First-principles data

LiVTe2 (space group P63/mmc, hexagonal), -1% biaxial strain in the (0001) plane
functional: DFT (r2SCAN)
energy relative to the unstrained cell: 1.685 meV/atom
mean in-plane stress, positive in tension: -1.249 GPa

Na2PbHgCl6 (space group R3, rhombohedral), +1.5% uniaxial strain along [1-100]
functional: DFT (LDA)
energy relative to the unstrained cell: 0.265 meV/atom
uniaxial stress, positive in tension: 0.229 GPa

Ge7Si (space group Cm), +6.75% shear strain between [100] and [010]
functional: GFN1-xTB (tight binding)
energy relative to the unstrained cell: 10.10 meV/atom
shear stress: 1.984 GPa

stannite-type Cu2CdSnTe4, +0.75% uniaxial strain along [100]
functional: r2SCAN+rVV10
energy relative to the unstrained cell: 0.185 meV/atom
uniaxial stress, positive in tension: 0.267 GPa

PdPtH6 (space group R-3, rhombohedral), -1.6% biaxial strain in the (10-10) plane
functional: SevenNet-l3i5 (machine-learned potential)
energy relative to the unstrained cell: 0.500 meV/atom
mean in-plane stress, positive in tension: -0.733 GPa

MgGa2Se3Te (space group P1), +0.75% uniaxial strain along [010]
functional: SevenNet-0+D3(BJ) (machine-learned potential)
energy relative to the unstrained cell: 0.125 meV/atom
uniaxial stress, positive in tension: 0.206 GPa

MgZn5S3Se3 (space group P3m1, trigonal), +1.2% biaxial strain in the (0001) plane
functional: OFR2
energy relative to the unstrained cell: 2.321 meV/atom
mean in-plane stress, positive in tension: 1.686 GPa

MgCu2In2S5 (space group Cm), +4.5% biaxial strain in the (010) plane, other dimensions held
functional: r2SCAN+D4
energy relative to the unstrained cell: 39.64 meV/atom
mean in-plane stress, positive in tension: 5.963 GPa